## rearranged form of amorphous SiO2 with OH, then modified (added HCl: 0.7 per nm²), recoil ejection of HCl from the surface, kick along the outward normal to the group HCl as a whole, which has no covalent bonds to the surface and whose Cl lies 0.22 Å below the highest atom, 1.45 nm² cell at 0 K, one trajectory after a recoil of 0.5007 eV
r2SCAN molecular dynamics results
remark: a learned potential made the glass
peak restoring force on the HCl group: 0.20 eV/Å
HCl rise at max. force: 1.47 angstrom
HCl desorption angle, measured from the normal as it comes clear: 31 deg
parallel kinetic energy E∥ of HCl on clearing the surface: 0.04 eV
ro-vibrational KE of HCl upon detachment from the surface: 0.00 eV
total kinetic energy of the slab atoms at the moment the HCl comes clear: 0.01 eV